Task: estimate the vdW-DF-C09 result for SnCu2 (P6_3/mmc).
Answer: average DOS within approximately ±0.2 eV of the Fermi level 0.280 states/eV per atom

Task: estimate the HSE result for La2PdZnSb2O2 (P-4m2).
Answer: average DOS within approximately ±0.2 eV of the Fermi level 0.176 states/eV per atom

Q: What does PBEsol+SOC give for Sc3CoPb3Ge2 (P-62m)?
A: The average DOS within approximately ±0.2 eV of the Fermi level is 0.785 states/eV per atom, the largest local magnetic moment (spin contribution) is 0.614 Bohr magnetons and the max. abs. orbital moment on a single atom is 0.082 Bohr magnetons.

Task: estimate the rev-vdW-DF2 result for AgF2 (Immm) (+4.5% biaxial strain parallel to (010)).
Answer: average DOS within approximately ±0.2 eV of the Fermi level 0.706 states/eV per atom, average band velocity magnitude at EF 1.864 10⁵ m/s, total energy per atom referenced to zero strain 19.21 meV atom⁻¹ and average in-plane stress (tensile positive) 4.665 GPa

Task: estimate the HSEsol result for Zr6PdSe2 (P-62m).
Answer: average DOS within approximately ±0.2 eV of the Fermi level 0.380 states/eV per atom

Q: What does WC give for Pd2CuIn (P4/mmm)?
A: The average DOS within approximately ±0.2 eV of the Fermi level is 0.224 states/eV per atom and the average band velocity magnitude at EF is 6.343 10⁵ m/s.

Q: What does HSE give for Sr2TiRuO6 (Fm-3m)?
A: The average DOS within approximately ±0.2 eV of the Fermi level is 0.170 states/eV per atom, the DOS spin polarization near EF is -100 % and the largest local magnetic moment (spin contribution) is 1.301 Bohr magnetons.

Q: What does PBEsol+SOC give for CoTe (P4/nmm)?
A: The average DOS within approximately ±0.2 eV of the Fermi level is 1.067 states/eV per atom.

Task: estimate the GGA-PBEsol result for YMg4Se5 (I4/mmm) (lattice parameters set to Mg4ScSe5 values).
Answer: average DOS within approximately ±0.2 eV of the Fermi level 0.179 states/eV per atom

Q: What does r2SCAN+SOC give for SnAgRhHf (F-43m) (lattice parameters set to TiRhAgSn values)?
A: The average DOS within approximately ±0.2 eV of the Fermi level is 0.216 states/eV per atom.

Task: estimate the GGA-PBEsol result for Nb4Ir3Pt (P2/m) (at 5 GPa).
Answer: average DOS within approximately ±0.2 eV of the Fermi level 0.786 states/eV per atom

Q: What does DFT-LDA give for PbCoMgLi (F-43m) (lattice parameters set to LiMgPtPb values)?
A: The average DOS within approximately ±0.2 eV of the Fermi level is 0.850 states/eV per atom, the average band velocity magnitude at EF is 3.422 10⁵ m/s, the DOS spin polarization near EF is -42.71 % and the largest local magnetic moment (spin contribution) is 0.728 Bohr magnetons.